Formula  Symmetry  Case  Method  Result
Y2ZnHfO6  C2/m  -  SevenNet-l3i5+D3(BJ) (machine-learned potential)  lowest ω_opt(Γ) (< 0 if imaginary) -107.5 1/cm
Cd3Hg2S3Te2  I-4m2  -  hybrid DFT (HSE06)  computed VBM–CBM gap 0.72 eV
C10H14N4NiO10  P-1  at 6 GPa  HLE17  total magnetic moment per atom 0.05 μB/atom
Co4NiTa  No. 216  -  BLYP  density of states N(E) averaged over approximately EF ± 0.2 eV 1.724 states/eV per atom; DOS spin polarization near EF -66.18 %; largest atomic spin magnetic moment 0.910 Bohr magnetons